crystal	system	method	P z-coordinate relative to the top atoms of the clean slab (positive towards vacuum) [angstrom]	distance from the phosphorus atom to its nearest copper neighbor [angstrom]	q_Bader(P) [e]
P adsorbed on Cu(111)	2.0 P atoms/nm², most stable site	rev-vdW-DF2	1.64	2.23	-0.20